[HSE06-D3(BJ)//r2SCAN+rVV10] 2×1-reconstructed clean Si(001) surface at −3.0% biaxial in-plane strain, neutral S atom on Si's site, in-plane supercell area 2.22 nm² (remark: r2SCAN+rVV10 missed its lab check; includes a rearrangement of the surface; its electronic state is in doubt; may include the trapping of the dopant's carrier): energy change on moving the atom from the ninth to the fourth layer, beneath a dimer row = -1.42 eV